Ce$_\text{C}$ in C (No. 227) (q = +2, without phonon-carrier scattering) was studied in HSE06 (partly with r2SCAN force constants) + T-matrix and Boltzmann transport (remark: the same calculation in r2SCAN missed its lab check on dopants that give free carriers; from a small supercell, whose images affect the defect strongly), where its lattice thermal conductivity at 300 K (1e17 defects/cm³) equals 2570 W/(m K), its lattice thermal conductivity at 300 K (1e18 defects/cm³) equals 2300 W/(m K), its lattice thermal conductivity at 300 K (1e19 defects/cm³) equals 1380 W/(m K) and its lattice thermal conductivity at 300 K (1e20 defects/cm³) equals 400 W/(m K).
Within LAK on r2SCAN geometries, carbon-doped InP (F-43m) with a dopant concentration of 3.1×10²⁰ atoms/cm³ (1.56% of the phosphorus replaced) (non-SOC calculation, ordered array of charge-neutral dopants, undoped r2SCAN+rVV10 cell parameters) (remark: not checked against measurements) is found to have a number of free holes per dopant of 1.
Within PBE0-D3(BJ)/SMD//B3LYP-D4 with no outer waters, [Si(C$_6$H$_4$O$_2$)$_2$(OH)$_2$]²⁻(aq) + C$_6$H$_6$O$_2$(aq) ⇌ [Si(C$_6$H$_4$O$_2$)$_3$]²⁻(aq) + 2 H$_2$O (ligand, in any protonation state: catecholate) (remark: not checked against measurements, and ωB97M-V/SMD's mean absolute error on binding constants is 8.1 log units) is found to have a log10 of the equilibrium constant at 25 °C of 9.3.
the gas-phase oxidative addition Ru(C6H6) + H2O → RuH(C6H6)(OH) was studied in ωB97M-V//ωB97X-D3(BJ) (ωB97X-V for some structures) (remark: this method missed its lab check on transition metals' reaction enthalpies), where its reaction enthalpy at 298 K equals -141.0 kJ/mol, its Gibbs energy of reaction at 100 °C and 1 bar equals -84.3 kJ/mol, its Gibbs energy of reaction at 200 °C and 1 bar equals -68.7 kJ/mol, its Gibbs energy of reaction at 300 °C and 1 bar equals -53.2 kJ/mol and its Gibbs energy of reaction at 400 °C and 1 bar equals -37.9 kJ/mol.